Formula  Case  Theory  Remark  Result
a free-standing (011) film of 8 cation layers cut from polar orthorhombic (Pca21) HfO2  polar axis c, at +3% biaxial strain, with 1 × (OH⁻ added on the positive face and H⁺ added on the negative face) per 39 Å² cell  HSE06 on r²SCAN+rVV10 geometries  this method missed its lab check; sensitive to the arrangement of H; the k-mesh can miss a band edge  E_vac − E_VBM(bulk) at the positive polar surface 8.41 eV; bulk-based ionization potential (IP) of the negative polar face 6.42 eV
unsupported 6-cation-layer Hf0.5Zr0.5O2 (100) slab cleaved from the antipolar Pbca phase  indexed on a 10.0 × 5.2 × 5.1 Å cell, Hf and Zr in alternate planes, with 2 × (O replaced by NH) on each face per 27 Å² cell  one-shot HSE06 on r²SCAN+rVV10 orbitals and geometries  this method missed its lab check; sensitive to the arrangement of H; the k-mesh can miss a band edge  ionisation energy from the bulk band edge (mean of both faces) 7.06 eV
unsupported 8-cation-layer ZrO2 (110) slab cleaved from the monoclinic P21/c phase  with 3 × (O replaced by NH) on each face per 39 Å² cell  HSE06 on r²SCAN+rVV10 geometries  not checked against measurements; sensitive to the arrangement of H; the k-mesh can miss a band edge  ionisation potential averaged over the two faces 5.63 eV; Eea averaged over the two sides 1.15 eV; calculated E_gap (counting any surface states) 4.5 eV
free-standing GeO2(001) (α-PbO2-type parent phase, Pbcn, No. 60, thickness of 3 cation layers)  indexed on a 4.3 × 5.3 × 4.8 Å cell, bare  r²SCAN+rVV10  the same calculation in HSE06 missed its lab check; it may have no barrier to the lower form; only metastable; the k-mesh can miss a band edge  ionisation energy from the bulk band edge (mean of both faces) 7.93 eV
unsupported (11-20) nanosheet of 10 cation layers taken from the wurtzite polymorph of ZnO (P6_3mc)  with 1 × (3 O replaced by 2 N) on each face per 29 Å² cell  one-shot HSE06 on r²SCAN+rVV10 orbitals and geometries  this method missed its lab check; the k-mesh can miss a band edge  ionisation energy from the bulk band edge (mean of both faces) 6.51 eV
a free-standing (010) film of 5 cation layers cut from brookite (Pbca) TiO2  indexed on a 9.2 × 5.4 × 5.1 Å cell, bare  one-shot HSE06 on r²SCAN+rVV10 orbitals and geometries  this method missed its lab check; the k-mesh can miss a band edge  ionisation energy from the bulk band edge (mean of both faces) 8.11 eV
unsupported (10-10) nanosheet of 6 cation layers taken from the wurtzite polymorph of AlN (P6_3mc)  2×1 cell, with 2 HCl taken up on each face per 31 Å² cell  r²SCAN+rVV10  the same calculation in HSE06 missed its lab check; sensitive to the arrangement of H; the k-mesh can miss a band edge  ionisation energy from the bulk band edge (mean of both faces) 8.42 eV